Relaxed structures from a DFT study of the aqueous equilibrium [Fe(C6H5O2)(H2O)4]⁺ ⇌ [Fe(C6H4O2)(H2O)4] + H⁺; ligand, in any protonation state: catecholate

They can include metastable forms and fragments. Learned potentials proposed many of the starting structures.

A dissolved species (6 C, 1 Fe, 15 H and 7 O atoms, charge +1, quintet), relaxed in B3LYP-D4 in a continuum of water:
29
pbc="F F F"
Fe 0 -1.208 -1.051
O 0.823 2.332 -0.714
C 0.52 2.063 0.599
C 0.044 3.07 1.434
C -0.281 2.771 2.766
C -0.121 1.467 3.244
C 0.358 0.456 2.399
C 0.685 0.732 1.06
O 1.14 -0.185 0.202
H -0.07 4.082 1.039
H -0.655 3.56 3.423
H -0.369 1.229 4.282
H 0.487 -0.566 2.767
O -1.385 0.446 -1.544
O -1.294 -2.347 -2.396
O 1.138 -3.076 -0.935
O -1.39 -1.871 0.548
O 1.198 -0.673 -2.833
H 1.261 1.535 -1.068
H -0.93 1.307 -1.511
H -2.143 0.536 -0.944
H -0.844 -3.017 -2.936
H -1.802 -1.809 -3.024
H 1.015 -3.595 -0.124
H 2.099 -3.003 -1.049
H -1.579 -1.161 1.184
H -1.055 -2.604 1.089
H 2.157 -0.662 -2.688
H 0.992 0.192 -3.221

A dissolved species (6 C, 1 Fe, 13 H and 6 O atoms, charge +1, quintet), relaxed in B3LYP-D4 in a continuum of water:
26
pbc="F F F"
Fe 1.296 0.664 -0.669
O -0.646 0.502 -1.007
C -1.42 -0.174 -0.16
C -2.807 -0.325 -0.333
C -3.573 -1.047 0.592
C -2.972 -1.634 1.71
C -1.589 -1.497 1.905
C -0.838 -0.78 0.982
O 0.525 -0.589 1.084
H -3.275 0.135 -1.208
H -4.65 -1.15 0.433
H -3.569 -2.195 2.432
H -1.091 -1.944 2.771
O 1.223 2.521 0.511
O 1.929 -1.109 -1.81
O 1.927 1.855 -2.349
O 3.271 0.502 0.184
H 0.909 -1.01 1.869
H 0.694 3.235 0.12
H 0.872 2.408 1.409
H 1.707 -1.956 -1.391
H 1.565 -1.168 -2.708
H 1.615 2.772 -2.404
H 1.82 1.486 -3.24
H 3.406 0.879 1.068
H 3.668 -0.383 0.21

A dissolved species (6 C, 1 Fe, 11 H and 5 O atoms, charge +1, quintet), relaxed in B3LYP-D4 in a continuum of water:
23
pbc="F F F"
Fe -0.553 1.231 0.977
O 0.335 -0.47 1.257
C 0.639 -1.235 0.203
C 1.311 -2.463 0.316
C 1.608 -3.222 -0.824
C 1.24 -2.772 -2.095
C 0.566 -1.549 -2.231
C 0.275 -0.804 -1.095
O -0.384 0.409 -1.118
H 1.599 -2.811 1.312
H 2.133 -4.175 -0.712
H 1.472 -3.363 -2.983
H 0.265 -1.172 -3.213
O -2.621 1.461 0.753
O 0.415 2.982 0.369
O -0.658 1.92 2.99
H -0.611 0.706 -2.014
H -3.112 2.107 1.287
H -3.01 1.488 -0.136
H 0.444 3.204 -0.577
H 0.282 3.819 0.843
H -0.114 2.672 3.276
H -1.522 2.036 3.416

A dissolved species (6 C, 1 Fe, 15 H and 7 O atoms, charge +1, quintet), relaxed in B3LYP-D4 in a continuum of water:
29
pbc="F F F"
Fe -1.65 0.264 -0.259
O 0.432 -2.347 1.31
C 1.404 -1.479 0.937
C 2.659 -1.955 0.53
C 3.666 -1.072 0.129
C 3.435 0.307 0.127
C 2.198 0.8 0.555
C 1.204 -0.082 0.973
O -0.023 0.441 1.359
H 2.822 -3.036 0.516
H 4.632 -1.468 -0.193
H 4.215 1 -0.197
H 1.992 1.873 0.582
O -0.246 -0.281 -1.891
O -1.83 -1.574 0.423
O -3.206 0.315 -1.767
O -3.018 1.281 1.125
O -1.015 2.295 -0.753
H -0.5 -2.049 0.973
H -0.365 -0.036 2.136
H 0.697 -0.143 -1.705
H -0.405 0.155 -2.743
H -2.175 -2.213 -0.217
H -2.944 0.499 -2.683
H -3.984 0.871 -1.603
H -3.905 0.894 1.197
H -2.703 1.37 2.039
H -1.337 2.972 -0.136
H -0.049 2.399 -0.765

A dissolved species with 12 outer waters (6 C, 1 Fe, 39 H and 19 O atoms, charge +1, quintet), relaxed in B3LYP-D4 in a continuum of water:
65
pbc="F F F"
Fe -0.292 -0.474 -0.23
O 1.554 2.58 0.838
C 0.818 2.369 1.976
C 0.558 3.456 2.814
C -0.165 3.284 4
C -0.628 2.011 4.347
C -0.366 0.92 3.51
C 0.36 1.072 2.314
O 0.637 0.026 1.516
H 0.931 4.441 2.524
H -0.361 4.143 4.645
H -1.19 1.86 5.272
H -0.717 -0.079 3.777
O -1.903 0.999 -0.127
O -1.199 -1.271 -1.987
O 1.291 -1.969 -0.663
O -1.424 -2.148 0.824
O 0.84 1.036 -1.316
H 1.403 1.87 0.167
H -1.643 1.862 -0.522
H -2.383 1.178 0.726
H -0.615 -1.366 -2.779
H -2.028 -0.818 -2.266
H 0.923 -2.867 -0.51
H 2.046 -1.847 -0.053
H -0.878 -2.325 1.629
H -1.253 -2.936 0.26
H 1.469 0.728 -2.016
H 0.275 1.75 -1.691
O 0.71 4.868 -0.492
H 1.128 4.13 0.008
H 1.404 5.198 -1.083
O 0.442 -2.335 2.836
H 0.648 -1.459 2.419
H 1.126 -2.937 2.507
O -3.277 1.263 2.157
H -2.583 1.348 2.833
H -3.526 0.304 2.162
O -3.497 0.2 -2.231
H -3.112 0.545 -1.391
H -4.283 -0.301 -1.966
O 3.149 -0.76 1.064
H 2.27 -0.359 1.307
H 3.494 -1.169 1.871
O 4.479 -0.748 -1.336
H 5.211 -0.115 -1.292
H 4.046 -0.706 -0.45
O -0.295 -4.224 -0.635
H -0.213 -4.34 -1.617
H -0.124 -5.094 -0.245
O 2.576 -0.017 -3.101
H 3.318 -0.296 -2.498
H 2.974 0.569 -3.762
O -0.95 3.063 -1.656
H -1.456 3.386 -2.416
H -0.42 3.829 -1.318
O 0.107 -4.346 -3.319
H -0.671 -4.586 -3.845
H 0.319 -3.422 -3.586
O -3.836 -1.411 1.922
H -4.563 -1.562 1.299
H -3.027 -1.739 1.459
O 0.599 -1.687 -3.978
H 1.377 -1.137 -3.711
H 0.398 -1.438 -4.893

A dissolved species with 12 outer waters (6 C, 1 Fe, 37 H and 18 O atoms, charge +1, quintet), relaxed in B3LYP-D4 in a continuum of water:
62
pbc="F F F"
Fe 0.062 0.379 -0.037
O -1.971 0.355 -0.334
C -2.681 -0.538 0.375
C -4.025 -0.833 0.108
C -4.712 -1.787 0.871
C -4.066 -2.457 1.912
C -2.722 -2.17 2.202
C -2.043 -1.218 1.442
O -0.734 -0.878 1.643
H -4.523 -0.309 -0.711
H -5.758 -2.006 0.644
H -4.598 -3.203 2.507
H -2.201 -2.679 3.016
O -0.03 2.242 1.196
O 0.315 -1.463 -1.231
O 0.535 1.649 -1.68
O 2.071 0.146 0.703
H -0.247 -1.489 2.276
H -0.934 2.611 1.048
H 0.063 2.094 2.174
H -0.198 -2.239 -0.894
H 0.051 -1.368 -2.179
H 0.942 2.503 -1.427
H 1.009 1.325 -2.483
H 2.678 0.885 0.429
H 2.477 -0.662 0.286
O 3.011 -1.902 -0.784
H 2.074 -1.923 -1.083
H 3.438 -1.249 -1.392
O 2.26 -0.134 3.404
H 2.294 -0.014 2.421
H 3.171 -0.05 3.723
O -2.593 2.851 0.443
H -2.62 3.458 -0.311
H -2.484 1.946 0.048
O 0.289 1.731 3.832
H 0.611 2.492 4.339
H 1.045 1.098 3.805
O -0.462 -1.018 -3.805
H -0.745 -1.745 -4.38
H -1.278 -0.486 -3.589
O 1.708 0.584 -3.903
H 0.956 -0.046 -4.035
H 1.734 1.145 -4.692
O 0.659 -2.325 3.322
H 1.1 -3.077 2.898
H 1.367 -1.648 3.459
O -2.548 0.427 -2.946
H -2.493 1.354 -3.221
H -2.359 0.434 -1.966
O 3.99 0.173 -2.339
H 3.921 0.887 -1.671
H 3.22 0.311 -2.934
O -1.135 -3.642 -0.423
H -0.588 -4.347 -0.04
H -1.719 -3.363 0.303
O 1.623 3.787 -0.289
H 1.035 3.396 0.405
H 1.503 4.748 -0.256
O 3.708 2.071 -0.237
H 4.461 2.351 0.304
H 3.086 2.839 -0.266
